formula & system & theory & minimum Mo-W distance [Å] & Bader charge qB of the Mo impurity [e] & solute-induced expansion normal to the boundary (relative to the clean boundary) [Å] \\
\hline
Mo at the Σ3 (112) coherent twin (symmetric tilt about [1-10]) in bcc W & substituting for W, 2.71 solute atoms per nm² & r2SCAN & 2.71 & 0.13 & -0.01 \\